Q: What does r²SCAN give for rhombohedral WTi<sub>2</sub>TaC<sub>4</sub> (space group R3m)?
A: The calculated density is 10.11 g cm⁻³, the average nearest-neighbor distance ⟨d<sub>NN</sub>⟩ is 2.178 Å, the unit-cell parameter a is 3.091 Å, the c-axis length is 30.28 Å and the mean bond length between the Ta site and its 6 nearest neighbours is 2.204 Å.